First-principles data

Q: What does r2SCAN+SOC give for a neutral Ge-site vacancy (site 2 of 2) in Sr2AuGe3 [No. 69] (supercell of 24 atoms)?
A: The density of states within about 0.4 eV of the Fermi level is 0.302 states/eV per atom.

Task: estimate the rev-vdW-DF2 result for an ultrathin sheet of TiBi [No. 129] (N = 3 layers).
Answer: density of states within about 0.2 eV of the Fermi level 0.829 states/eV per atom